Computed values

Calculations on Co3PdNi8 (C2/m, #12) with DFT-PBEsol yield a mixing enthalpy with respect to I4/mmm CoNi2 and I4/mmm PdNi2 of 23.97 meV per atom, a ν (Hill average) of 0.290, a polycrystalline P-wave velocity of 6.263 km/s, a S-wave velocity of the polycrystalline material of 3.405 km/s and a Debye temperature from elastic constants of 511.9 K.